NdTl (Pm-3m, #221) by DFT-r2SCAN => bulk modulus 58 GPa
ordered Hf0.5Zr0.5Ni2 (F-43m, #216) by DFT-r2SCAN => bulk modulus 188 GPa
KFeMo2O8 (C2/c, #15) by r2SCAN+U => bulk modulus 28 GPa
Nd2Zn5Pb (Cmcm) by DFT-r2SCAN => bulk modulus 74 GPa
hexahydroborite (Ca[B(OH)4]2·2H2O) by r2SCAN+rVV10 => bulk modulus 39 GPa
CuMgRhO4 (Imma, #74) by DFT-r2SCAN => bulk modulus 176 GPa
ZrSeS (P6_3mc, #186) by r2SCAN+rVV10 => bulk modulus 35 GPa
TaRu7 (P-6m2, #187) by DFT-r2SCAN => bulk modulus 313 GPa
EuPb (P4/mmm, #123) by DFT-r2SCAN => bulk modulus 39 GPa
Y2NiRhAl (Imm2, #44) by DFT-r2SCAN => bulk modulus 104 GPa
Sr3Au2Si4 (C2/m, #12) by DFT-r2SCAN => bulk modulus 68 GPa
AgAuTe2Se2 (P2/c) by r2SCAN+rVV10 => bulk modulus 40 GPa
DyCu4Al8 (I4/mmm, #139) by DFT-r2SCAN => bulk modulus 115 GPa
BaScSi (P4/nmm, #129) by DFT-r2SCAN => bulk modulus 39 GPa
NbCoAl2 (P4/mmm, #123) by DFT-r2SCAN => bulk modulus 162 GPa
ScPt9In2 (P4/mmm, #123) by DFT-r2SCAN => bulk modulus 219 GPa
BaRh3Sn2 (P6/mmm, #191) by DFT-r2SCAN => bulk modulus 114 GPa
K4P2O6·4H2O (Cc, #9) by DFT-r2SCAN => bulk modulus 34 GPa
Ta2NbMoS8 (Pmm2, #25) by r2SCAN+rVV10 => bulk modulus 54 GPa
Sr5ZnGa2 (I4/mcm, #140) by DFT-r2SCAN => bulk modulus 24 GPa
CaIrSb (Pnma, #62) by DFT-r2SCAN => bulk modulus 106 GPa
Tb5S7 (C2/m, #12) by DFT-r2SCAN => bulk modulus 84 GPa
Y4Mg5Zr (P4/mmm) by DFT-r2SCAN => bulk modulus 48 GPa
Y2Pt4AlSi3 (P-4m2, #115) by DFT-r2SCAN => bulk modulus 161 GPa
La2Mn2O3Se2 (I4/mmm, #139) by DFT-r2SCAN => bulk modulus 83 GPa
rock-salt hafnium mononitride by DFT-r2SCAN => bulk modulus 284 GPa; vs measured: bulk modulus 260 GPa
TiWMn2 (Fm-3m, #225) by DFT-r2SCAN => bulk modulus 259 GPa
LiSiB6 (Cmce) by DFT-r2SCAN => bulk modulus 169 GPa
Ba2AlSi (Amm2, #38) by DFT-r2SCAN => bulk modulus 29 GPa
Ag(AsF6)F (Imma, #74) by DFT-r2SCAN => bulk modulus 12 GPa
Sc6Te2Se (C2/m, #12) by DFT-r2SCAN => bulk modulus 74 GPa
double perovskite lanthanum zinc titanate by DFT-r2SCAN => bulk modulus 165 GPa